Calculated properties

| crystal | symmetry | system | theory | result | observed |
|---|---|---|---|---|---|
| TaNb2VO10 | Pm | - | r²SCAN+D3(BJ) | a 6.566 angstrom; length of lattice vector b 3.749 angstrom; unit-cell parameter c 6.752 angstrom; calculated density 5.772 g cm⁻³; mean nearest-neighbour distance 1.817 angstrom; conventional-cell β 90.30 ° | - |
| CrFeSiGe | P21 | (100)-plane biaxial strain: -0.5% | DFT (PBEsol) | a 4.599 angstrom; length of lattice vector b 4.520 angstrom; unit-cell parameter c 4.564 angstrom; calculated density 7.303 g cm⁻³; mean nearest-neighbour distance 2.308 angstrom; shortest bond length from Si to its first coordination sphere 2.251 angstrom | - |
| trigonal Se | P3221 | at 2 GPa | r²SCAN+D3(BJ) | a 4.085 angstrom; unit-cell parameter c 5.069 angstrom; calculated density 5.370 g cm⁻³; mean nearest-neighbour distance 2.398 angstrom; shortest bond length from Se to its first coordination sphere 2.398 angstrom; longest Se bond length in the first coordination shell 2.398 angstrom | Se (hexagonal (metallic), P3121) at ambient pressure: density = 4.79 g/cm³; Se (hexagonal, P3121) at ambient pressure: a = 4.364, c = 4.959 Å (299 K, X-ray diffraction) |
| Nb2TaK3O9 | Cm | - | DFT (PBEsol) | a 5.666 angstrom; length of lattice vector b 5.657 angstrom; unit-cell parameter c 11.96 angstrom; calculated density 5.442 g cm⁻³; mean nearest-neighbour distance 2.092 angstrom; conventional-cell β 90.05 ° | - |
| SnZnCdO4 | Imma | (010)-plane biaxial strain: +0.8% | DFT (PBEsol) | a 6.221 angstrom; length of lattice vector b 6.373 angstrom; unit-cell parameter c 9.142 angstrom; calculated density 6.606 g cm⁻³; mean nearest-neighbour distance 2.063 angstrom; shortest bond length from O to its first coordination sphere 1.977 angstrom | - |
| MoW2Ta2 | Fmm2 | -2.4% uniaxial strain parallel to [001] | DFT (PBEsol) | a 3.205 angstrom; length of lattice vector b 4.597 angstrom; unit-cell parameter c 21.99 angstrom; calculated density 16.92 g cm⁻³; mean nearest-neighbour distance 2.691 angstrom; shortest bond length from Ta to its first coordination sphere 2.715 angstrom | - |
| VTa3Ti4C8 | C2/m | +2.4% uniaxial strain parallel to [001] | DFT (r2SCAN) | a 10.68 angstrom; length of lattice vector b 6.152 angstrom; unit-cell parameter c 5.477 angstrom; calculated density 8.654 g cm⁻³; mean nearest-neighbour distance 2.170 angstrom; shortest bond length from Ta to its first coordination sphere 2.196 angstrom | - |
| W2VN3 | R32 | (0001)-plane biaxial strain: +1.2% | DFT-LDA | a 4.919 angstrom; unit-cell parameter c 16.47 angstrom; calculated density 13.30 g cm⁻³; mean nearest-neighbour distance 2.118 angstrom; shortest bond length from V to its first coordination sphere 2.109 angstrom; longest V bond length in the first coordination shell 2.122 angstrom | - |